- Ti2Co2GeSi in Pmn21, #31: LDA DOS within ~0.4 eV of EF 0.804 states/eV per atom
- Na2Mn2PAs in P4mm, #99, spins antiparallel between neighbouring (110) planes: revPBE DOS within ~0.4 eV of EF 0.753 states/eV per atom, largest atomic spin magnetic moment 2.365 μB